With HISS+SOC, we obtain for ZnIn2SnSb4 (I-42m) a calculated band gap of 0.3 eV.